First-principles data

With a mean-field microkinetic model on RPBE//rev-vdW-DF2 (worse than guessing on published processes), we obtain for the Al₃Ti film grown by thermal ALD from successive TiBr₄, Al(CH₃)₃ and H₂ exposures, in that order, on Al-terminated Al₃Ti(110) (doses: 10 Pa for 2 s then 100 Pa for 10 s then 100 Pa for 10 s, with 5 s purges) (remark: this model missed its lab check; saturation is unsure, as dense layers rebuild the surface; no growth of Al3Ti, with solid TiC favoured; that may be false, as this functional puts deposition too far uphill; not yet steady) a net Al GPC at 100 °C of -0.089 atoms/nm² and a net Ti GPC at 100 °C of 0.00 atoms/nm². Calculations on a C atom (in C4H10AlO4; bonded to 2 O and 2 C) of the adsorbed product of the step O-AlMe(OiPr)* + O3 → O-AlMe(OCMe2-OOOH)* (earlier: AlMe2(OiPr) monomer binds at O-H and loses Me as CH4) on α-cristobalite SiO₂ (101) with silanol number αOH = 4.9 nm⁻² (single silanols) (surface coverage 0.61 nm⁻²) with r2SCAN on r2SCAN+rVV10 geometries (remark: the product may have lower forms) yield a ground-state Bader charge of C of 1.01 e, an atoms-in-molecules (AIM) charge on C with the core vacancy present and its charge counted of -0.08 e and a Bader electrons gained by the adsorbate upon core-hole creation (overestimates the charge transfer) of 0.08. Calculations on high-pressure monoclinic niobium trisulfide (geometry optimized at the r²SCAN level, axis convention b < a < c) with HSE (remark: without dispersion, so weakly bound layers or chains may lie too far apart) yield a ⟨vF⟩ of 5.96 ×10⁵ m/s. With r2SCAN on r2SCAN+rVV10 geometries, we obtain for the reaction Si-C + HCl → Si-Cl + H-C of one molecule with one Si-C bond in hydrogenated amorphous silicon carbonitride (SiCN:H) with 39% H (modelled as Si36N22C28H54) (at one 1.87 Å bond picked as typical, with the attacked Si bonded to 1 N and 3 C, and the leaving C to 2 H and 2 Si at angles of 105°, 113° and 117° to the bond) (remark: not checked against measurements; the glass is a bond-switching model) an encounter complex energy relative to the infinitely separated molecule and glass of -0.15 eV. With r²SCAN, we obtain for O in hcp Ru at the symmetric tilt grain boundary with boundary plane (112̄4) and rotation axis [11̄00] (solute concentration at the boundary of 1 atom/0.65 nm²) (remark: only its sign was checked against measurements; the host has moments that may be an artifact) a free-surface minus interface segregation energy per solute atom (Rice-Wang, negative = embrittling), with the most stable site on either fracture surface of -2.17 eV and an areal change in separation energy caused by the solute, for the most favorable site on either fracture surface of -0.54 J m⁻². Calculations on the gas-phase dissociation PbCl2 → PbCl + Cl with CCSD(T)//ωB97X-D3(BJ) (remark: not checked against measurements) yield a D_0 of 3.36 eV. Calculations on the etch step *Ga + *OH + HCl(g) → *Ga-Cl + H2O(g) (HCl turning OH into H2O) on (0001) surface of GaN with three quarters of the topmost gallium atoms capped by OH and the remainder by H₂O (surface unit cell of 1.05 nm²) with HSE06-D3(BJ)//r2SCAN+rVV10 (remark: not checked against measurements; a better way to the gas may need less; a higher saddle may lie on the way; other bonds change too; the polar slab has an unscreened field; the saddle covers only a later part of the step; the saddle may be that of another motion; the surface is metastable, as it has a lower form) yield an overall activation energy with desorption included, taken as the largest climb from any state to a later one of 0.39 eV. With ωB97M-V/SMD//B3LYP-D4, we obtain for the oxidation of the Ge–Si bond in the SiGe cluster model GeH(SiH₃)₂-SiH₃ by H₂O₂ in aqueous solution (one-step oxidation pathway at c_etchant = 1 M, model with 3 additional explicit H₂O) (remark: this method missed its lab check) a Gibbs free energy of association of the separated reactants into the reactant complex at 25 °C of 29.0 kJ/mol, a Gibbs energy of the transition state relative to the separated reactants (Ge-O forms, Si-O forms, Ge-Si breaks, O-O breaks and 4 H transfers, 25 °C) of 129.8 kJ/mol and a Gibbs free energy change from the separated reactants to the product complex at 25 °C of -389.7 kJ/mol. Calculations on Si on Hf's site in HfZrO4 in P-1 (an ordered alloy) with HSE yield a distance between Si and its nearest neighbor O in the -1 charge state of 1.66 Å, an off-center displacement of Si (charge state -1) of 0.61 Å, a distance between Si and its nearest neighbor O in the -2 charge state of 1.77 Å and an off-center displacement of Si (charge state -2) of 0.49 Å. Calculations on interstitial Cl (Clᵢ) in anatase (titanium dioxide) (ground-state configuration along the migration path) with HSE (remark: a rival form or path lies close; not checked against measurements) yield a ΔV_rel (q = +1, EF = EV) of 12.9 Å^3 and a V_rel (q = +1, EF = CBM) of 12.7 Å^3. Calculations on the Σ9 (111)/(-1-15)[1-10] asymmetric tilt grain boundary in rock-salt TiC with GGA-PBEsol (remark: not checked against measurements) yield an excess energy of the grain boundary per unit area of 2.156 J m⁻². With binary-encounter-Bethe (BEB) theory on Hartree-Fock orbitals with an ωB97M-V threshold, we obtain for gaseous SiH2Ph (name: dihydrido(phenyl)silicon) (remark: not checked against measurements) a k_ion (Maxwellian electrons, kBT = 2 eV) of 7.9e-16 m³/s, a k_ion (Maxwellian electrons, kBT = 3 eV) of 4.8e-15 m³/s, a k_ion (Maxwellian electrons, kBT = 5 eV) of 2.6e-14 m³/s and a k_ion (Maxwellian electrons, kBT = 10 eV) of 1.2e-13 m³/s. With r²SCAN, we obtain for Mg on the Si site (MgSi) in 4H-silicon carbide in P6₃mc, No. 186 (Si(k) site, total magnetization 2 μ_B (q = 0) and 1 μ_B (q = -1)) (remark: such energies were too low in their lab check) a classical (Franck-Condon) emission energy for radiative electron capture at charge 0 of 1.96 eV, a vertical optical ionization energy, electron to the conduction band, initial charge state -1 of 2.37 eV, a vertical emission energy for radiative hole capture at charge state -1 of 0.24 eV and an E_opt (vertical), hole photoionization to the valence band from charge 0 of 0.65 eV. Calculations on diffusion of the interstitial H along the Σ5 (310)[001] symmetric tilt grain boundary in diamond-cubic Si (q = -1 e) with HSE (remark: not checked against measurements; no finite-size charge correction) yield a migration barrier along [001] of 0.53 eV, a migration barrier along [13̄0] of 0.96 eV and a lowest-direction migration energy relative to bulk of 0.07 eV. Calculations on the reactant complex of the gas-phase protolysis Ni(tmeda)Cl2 + CH3OH → Ni(tmeda)(CH3O)Cl + HCl (triplet; tmeda: tetramethylethylenediamine) with ωB97X-D3(BJ) yield a H-Cl bond distance (bond that forms during the reaction) of 2.25 Å and a Mayer bond order of the new H–Cl bond made by the reaction of 0.10. Calculations on the aqueous cleavage of the Si-H bond of Si(OSiH3)(SiH3)(OH)-H (a cluster model of silicon with oxygen) by OH⁻ (3 added explicit waters, c(etchant) = 1 mol/L, associative path instead of the lowest path located) with DLPNO-CCSD(T)/CBS//B3LYP-D4 plus ωB97M-V/SMD solvation (remark: this method missed its lab check) yield a Gibbs free energy of activation ΔG‡ at 25 °C for the greatest climb from the reactants or any previously reached minimum of 54.4 kJ/mol. Calculations on an O atom (bonded to Mo, and to 2 W of the surface) of intact adsorbed MoO2Cl2 on bare W(110) (coverage 0.88 per nm²) with r2SCAN on r2SCAN+rVV10 geometries (remark: partly dissociated, with a bond stretched by over 18%; at best metastable, as a reacted form is lower) yield a ground-state Bader charge of O of -1.11 e, an atoms-in-molecules (AIM) charge on O with the core vacancy present and its charge counted of -0.76 e and a Bader electrons gained by the adsorbate upon core-hole creation (overestimates the charge transfer) of 0.77. Calculations on the electron-impact fragmentation of PtBr(CO) gas into the anion PtBr⁻ and the cation CO⁺ with PBE0-D3(BJ)//ωB97X-D3(BJ) (remark: not checked against measurements; includes a large, rough spin-orbit shift) yield a thermochemical onset at 0 K of 14.58 eV. Calculations on a Ga atom (neighbours O at 1.79, 1.84, 1.92 and 1.95 Å; nearest metal Zn at 2.73 Å; 2.45 Å from the defect) at interstitial H (charge +1; as a hydroxyl; nearest metals Ga at 2.5 Å, Zn at 2.6 Å, Zn at 2.6 Å, Ga at 2.7 Å and In at 2.7 Å) in a-InGaZnO (In:Ga:Zn = 1:1:2) with r²SCAN (remark: such values missed their lab check; a learned potential made the glass) yield a ⁷¹Ga C_Q of -27.5 MHz and an asymmetry parameter η of the electric field gradient tensor of 0.80. With r2SCAN+rVV10//rev-vdW-DF2, we obtain for NH₃(ads) on HfN(100), mixed Hf–N termination (1.03 nm² surface supercell) (remark: not checked against measurements; the program warned about an electronic state) an average binding energy per adsorbate at 1.0 per nm², with negative meaning bound of -1.17 eV, an average binding energy per adsorbate at 1.9 per nm², with negative meaning bound of -1.19 eV, an average binding energy per adsorbate at 2.9 per nm², with negative meaning bound of -1.17 eV, an average binding energy per adsorbate at 3.9 per nm², with negative meaning bound of -1.18 eV, an average binding energy per adsorbate at 4.9 per nm², with negative meaning bound of -1.15 eV and an average binding energy per adsorbate at 5.8 per nm², with negative meaning bound of -1.14 eV. Calculations on a bilayer of MoSSe (S-Mo-Se from the bottom) in AbA BcB stacking (anion positions in capital letters, lowest atomic plane first) with optB86b-vdW (remark: not checked against measurements) yield a calculated band gap of 0.93 eV. Calculations on a two-atom system of uncharged Cl and Nb in free space (lowest-energy state found, classical scattering from the repulsive branch, Nb incident on Cl at rest, as a function of laboratory energy) with scalar-relativistic r2SCAN (remark: not checked against measurements) yield a Sn at 362 eV of 578 eV Å², a Sn at 1086 eV of 1050 eV Å², a Sn at 3621 eV of 1750 eV Å² and a Sn at 10862 eV of 2520 eV Å². With r2SCAN-D4//ωB97X-D3(BJ), we obtain for the gas-phase ion-pair formation e⁻ + YCl2(OEt) → YCl(OEt)⁺ + Cl⁻ + e⁻ (remark: not checked against measurements) a thermochemical onset at 0 K of 7.58 eV. Calculations on the reaction Y-O + HF → Y-F + H-O of one molecule with one Y-O bond in amorphous Y2O3 (lowest found in a search over such bonds) with r2SCAN on r2SCAN+rVV10 geometries (remark: the same calculation in r2SCAN+rVV10 missed its lab check on reaction energies; a learned potential made the glass; the search is unsure in glasses with a metal; the attacked bond doesn't fully break) yield an energy of the product minus that of the free molecule plus the empty glass of -2.34 eV. With r2SCAN-D4//PBE0-D3(BJ), we obtain for the gas-phase reaction SiH3(Me-amd) → SiH2(Me-amd) + H (Me-amd: N,N'-dimethylacetamidinato) a BDE at 298 K of 357.1 kJ/mol. With r2SCAN+rVV10, we obtain for a T-phase (P42/nmc) HfO₂ (110) film with 6 layers of metal ions and vacuum on both sides (orientation given for a 3.6 × 3.6 × 5.2 Å bulk cell, each surface with 2 NH in place of 2 O per 26 Å²) (remark: not checked against measurements; it may have no barrier to the lower form; only metastable) a mean QTAIM charge of the cations in cation plane 1 from the surface (top and bottom averaged) of 2.52 e, a mean QTAIM charge of the cations in cation plane 2 from the surface (top and bottom averaged) of 2.67 e and a mean QTAIM charge of the cations in cation plane 3 from the surface (top and bottom averaged) of 2.67 e. Calculations on As on the B site (AsB) in zincblende boron phosphide in F4̄3m, No. 216 with r2SCAN with HSE06 band edges (remark: a further charge may be stable) yield a max. stable charge state q of 2 e and a minimum stable charge state of 0.00 e. With optB88-vdW//rev-vdW-DF2, we obtain for the reaction Ir(C2H4)2(acac)* → Ir(CH3C(O)CC(CH3)O)(C2H4)2* + H* on Ir(211) (acac: acetylacetonate) (remark: this method puts whole depositions too far uphill) a reaction energy with each species adsorbed separately of -1.49 eV. Calculations on gaseous AlCl2(OSiMe3)⁺ (doublet, cation of: dichloro(trimethylsiloxo)aluminium) with ωB97X-D3(BJ) yield a shortest central atom–ligand distance d(Al–Cl) of 2.041 Å, a max. central atom-ligand distance d(Al-Cl) of 2.059 Å, a distance between the aluminum and oxygen atoms of 1.709 Å, a Cl–Al–Cl angle of 128 °, a smallest Cl–Al–O bond angle of 113 ° and a widest Cl–Al–O angle of 119 °. Calculations on a two-atom system of uncharged Zn and Xe in free space (pair potential normalized to the Coulomb repulsion of the bare nuclei, lowest electronic state obtained) with scalar-relativistic r2SCAN (remark: not checked against measurements) yield a screening function of the repulsive pair potential at 1.3 Å of 0.00284, a screening function of the repulsive pair potential at 1.4 Å of 0.00210, a screening function of the repulsive pair potential at 1.5 Å of 0.00157, a screening function of the repulsive pair potential at 1.6 Å of 0.00118, a screening function of the repulsive pair potential at 1.8 Å of 0.000677 and a screening function of the repulsive pair potential at 2 Å of 0.000403. Calculations on manganese-doped Hf₀.₅Zr₀.₅O₂ in the polar Pca2_1 phase, Mn on 6.25% of cation sites with compensating V_O on 3.12% of O sites (zero external stress, one Hf₁₅Zr₁₅Mn₂O₆₂ SQS supercell, one domain, index 1 for the long axis and 3 for the polar axis, pointing along P relative to fluorite) with LDA (remark: not checked against measurements) yield a C11 of 371 GPa, a C22 of 372 GPa, a C33 of 375 GPa, a C23 of 132 GPa, a C13 of 126 GPa and a C12 of 153 GPa. Calculations on Pt on Ga's site in InGaZnO4 in P2/m (Ga and Zn ordered in rows, charge +2, spin 1/2, about C1 symmetry, nucleus: Pt with 5 O at 1.85 to 2.03 Å, part of the defect and with the most spin) with PBEsol on HSE06 geometries yield a N↑ − N↓ in the atom's Voronoi cell of 0.385 electrons.